First-principles data

At the GGA-PBE level, ScTaO4 (P-4m2) (at 5 GPa) shows a computed minimum vertical band gap of 3.195 eV.
According to WC, cubic SnCaO3 has a computed minimum vertical band gap of 1.917 eV.
At the WC level, a two-dimensional crystal of GeBi2Te4 (+2% uniaxial strain along the shortest lattice vector, other dimensions fixed) shows a computed minimum vertical band gap of 0.457 eV.
At the HSE06@PBE level, MgI2 (R-3m) (-2.4% biaxial strain parallel to (0001), zero out-of-plane strain) shows a computed minimum vertical band gap of 4.582 eV.